Simulation summary

## cubic PdRuP (110) (F$\bar{4}$3m, No. 216), slab thickness = 9.8 Å
HSEsol results
calculated energy gap: 0.00 eV

## GaZr$_2$Y, slab cut parallel to the (110) plane, thickness ≈ 8 Å, indices referred to the ordered cell, Ta substituted for the outermost Zr
PBEsol results
calculated energy gap: 0.00 eV

## monoclinic Pt$_2$NiCo$_8$ (Cm, No. 8)
HSE06 results
calculated energy gap: 0.00 eV

## tetragonal IrLaGeN (100) (P4/nmm, No. 129), slab thickness = 12.1 Å
r2SCAN+SOC results
calculated energy gap: 0.00 eV

## monoclinic FeZrScGe$_2$ (C2/m, No. 12)
r2SCAN results
calculated energy gap: 0.00 eV

## tetragonal GaZn$_2$AgS$_4$ (I$\bar{4}$2m, No. 121)
HSE06 results
calculated energy gap: 2.66 eV

## trigonal Al$_6$As$_5$N (P31m, No. 157)
SG4 results
calculated energy gap: 0.66 eV

## tetragonal CdCsBrCl$_2$ (P4/mmm, No. 123)
HSE06@PBE results
calculated energy gap: 2.41 eV

## Y3Rh2Sn, (101) film, about 10 Å thick (on the ordered crystal's own axes), with Co for the outermost Rh
HSEsol results
calculated energy gap: 0.00 eV

## CaCu8As4 (I4/m), (101) surface, 10.7 Å film
optPBE-vdW results
calculated energy gap: 0.00 eV

## cubic CoPSe (001) (P2$_1$3, No. 198), slab thickness = 11.0 Å
PBEsol results
remark: doubtful: the gap is so narrow that the bands may be crossed or inverted
calculated energy gap: 0.07 eV

## monoclinic AsSe$_2$ (C2/m, No. 12), freestanding sheet, 3 monolayers
HSE06+D3 results
calculated energy gap: 1.27 eV

## monoclinic Ni$_7$Pt$_5$ (001) (C2/m, No. 12), slab thickness = 5.5 Å
HSE06 results
calculated energy gap: 0.00 eV

## tetragonal MoTa$_3$ (I4/mmm, No. 139)
MVS results
calculated energy gap: 0.00 eV

## BaCu2Al (P63/mmc), (10-10) surface, 11.1 Å film
HSE06 results
calculated energy gap: 0.00 eV

## orthorhombic PbRb$_2$O$_3$ (Pnma, No. 62)
HSE03 results
calculated energy gap: 2.55 eV